[r2SCAN] InGaZnO4 (amorphous), Ga atom (neighbours O at 1.83, 1.83 and 1.85 Å; nearest metal Zn at 3.03 Å; 1.85 Å from the defect) with the most spin in its sphere at an O vacancy (charge +1; the missing O was bonded to 1 In, 1 Ga and 1 Zn; nearest metals Ga at 1.9 Å, Zn at 2.3 Å, In at 2.5 Å, Zn at 3.2 Å and In at 3.4 Å) (remark: a learned potential made the glass; it may ionize in a larger cell; this form is never the stable one in HSE06): integrated s spin density within the atom's PAW sphere = 0.095 electrons, p-electron spin moment of the atom within its PAW sphere = 0.094 electrons, nd↑ − nd↓ in the atom's PAW sphere = 0.006 electrons